Calculations on K₃AuGe₄(100) [Pmmn] (9.9 Å slab) with r2SCAN meta-GGA yield an electron affinity χ of 2.87 eV.
Calculations on a 2D sheet of TaNbMo₂O₁₁ [R3m] (1 layer thick) with DFT-LDA (remark: doubtful) yield an electron affinity χ of 6.38 eV.
With DFT (PBEsol), we obtain for Zn₃SeTe₂(100) [Imm2] (8.4 Å slab) a mean NN distance of 2.470 Å, a film thickness (nucleus to nucleus) of 6.840 Å and a shortest interatomic distance of 2.385 Å.
With DFT (PBEsol), we obtain for Pd4Te7S [R3] a calculated electronic band gap of 0.00 eV.